First-principles data

With rev-vdW-DF2, we obtain for the reaction Ni(cyclo[CCHCHCHCH])(Cp)* → Ni(Cp)* + cyclo[CCHCHCHCH]* on Al-terminated Ni2Al3(10-11) (remark: the barrier may be too low, as DFT didn't follow the whole path) a nickel-carbon distance in the activated complex (bond being broken) of 2.75 Å, a modulus of the imaginary harmonic frequency of the transition structure on a rigid slab of 58 1/cm, a net charge on the adsorbate at the saddle point (Bader partitioning) of -3.47 e and a ZPVE correction to the forward barrier height of -0.04 eV.